Computed values

- ilmenite-type LiNbO3 in R-3: DFT-PBEsol (remark: doubtful: it includes the strain energy of another functional's geometry) structural energy difference relative to the R-3c form -12.92 meV/atom